formula & system & functional & remark & onset energy of the oxygen K-edge NEXAFS spectrum at the 0.25 Mb level [eV] & center of gravity of the O K-edge absorption from 528 to 548 eV [eV] & O K-edge XAS peak position (1st of 2 peaks) [eV] & absorption peak position E$_{peak}$ at the O K edge (peak 2 of 2) [eV] \\
\hline
amorphous InZnO_x (In/Zn = 1/5) & O atom (neighbours Zn at 1.89 Å (which has 4 O), Zn at 1.97 Å (4 O), Zn at 1.98 Å (4 O), Zn at 2.05 Å (4 O)), undefected host, quenched structure no. 5, broadening width 1 eV, energies corrected to reproduce the experimental peak in ZnO & r2SCAN with a full core hole & such values missed their lab check; a learned potential made the glass & 532.24 & 538.57 & 534.8 & 542.3 \\
amorphous In-Ga-Zn-O (In:Ga:Zn = 3:1:1) & O atom (of a hydroxyl; neighbours In at 2.23 Å (which has 6 O), In at 2.24 Å (6 O), Zn at 2.34 Å (6 O); H at 0.974 Å; 0.97 Å from the defect) at interstitial H (charge +1; as a hydroxyl; nearest metals In at 2.4 Å, Zn at 2.5 Å, Zn at 2.6 Å, In at 2.6 Å and In at 2.6 Å), 1 eV smearing, energy calibration from the experimental ZnO peak position & r2SCAN with a full core hole & such values missed their lab check; a learned potential made the glass & 533.09 & 539.28 & 534.9 & 539.8 \\